Simulation summary

Formula	System	Method	Remark	⁶⁷Zn NQCC (C_Q) [MHz]
low-density amorphous InGaZnO4 (4.75 g/cm³)	Zn atom (bonded to 4 O; 3.61 Å from the defect) (the higher in coupling of 2 such) at interstitial H (charge +1; as a hydroxyl; nearest metals In at 2.6 Å, In at 2.6 Å, Ga at 2.8 Å, Zn at 3.4 Å and In at 3.5 Å)	LAK on r2SCAN geometries	such values missed their lab check; a learned potential made the glass	27.0